Calculated properties

formula; symmetry; case; functional; remark; A_iso(¹⁷⁷Hf) [MHz]; ¹⁷⁷Hf anisotropic hyperfine parameter b (A∥ = a + 2b) [MHz]
monoclinic HfO₂; -; lanthanum-tungsten pair (La_Hf–W_Hf), charge +2, spin 1/2, about C1 symmetry, nucleus: Hf with 7 O at 2.01 to 2.24 Å, 2.22 Å from the atom with the most spin; DD-PBE0 on HSE06 geometries; the isotropic part lacks core polarization; -8.27; -0.42
hafnon (HfSiO₄); -; aluminum-lanthanum pair (Al_Si–La_Hf), charge -1, spin 1/2, about C1 symmetry, nucleus: Hf with 8 O at 2.05 to 2.30 Å, 2.05 Å from the atom with the most spin; HSE06 hybrid DFT; the isotropic part lacks core polarization; -18.9; 0.38
Hf1 O4 Zr1; Pc; carbon-carbon pair (C_O–C_O), polar orthorhombic phase, Hf and Zr in alternate (001) planes, charge -1, spin 1/2, on the O site with 2 Hf and 2 Zr at a mean 2.19 Å and the O site with 2 Hf and 2 Zr at a mean 2.19 Å, about C1 symmetry, nucleus: Hf with 6 O at 2.04 to 2.42 Å and 1 C at 2.56 Å, 2.56 Å from the atom with the most spin; PBEsol on HSE06 geometries; "hardly checked against measurements for such a metal; this charge is never the stable one; the orbital term is left out, and may be large; the isotropic part lacks core polarization"; 41.1; 5.57
wurtzite AlN; P6₃mc; hafnium-lithium pair (Hf_Al–Li_Al), charge 0, spin 1/2, about C1 symmetry, nucleus: Hf with 5 N at 1.97 to 2.81 Å, part of the defect, 4.45 Å from the atom with the most spin; r²SCAN on HSE06 geometries; the isotropic part lacks core polarization; -0.51; 0.53